First-principles data

EtSH adsorbed on bare NiAl(110), coverage 1.08 per nm², intact by rev-vdW-DF2 => min. d(S–Ni), adsorbate S to surface Ni 2.27 Å
MeSH adsorbed on bare NiSi(010), in the setting Pnma, whose b is the shortest axis, molecular adsorbate, areal density 0.89 nm⁻² by rev-vdW-DF2 (remark: may include a relaxation of the slab itself; the thin slab distorts; the surface is metastable, as it has a lower form; at best metastable, as a reacted form is lower in r2SCAN+rVV10) => min. d(S–Ni), adsorbate S to surface Ni 2.28 Å
H2S on the bare nickel (100) surface, molecular adsorbate, areal density 1.04 nm⁻² by r2SCAN+rVV10 (remark: at best metastable, as a reacted form is lower in r2SCAN+rVV10) => min. d(S–Ni), adsorbate S to surface Ni 2.14 Å, largest change in S–H bond distance upon adsorption 0.018 Å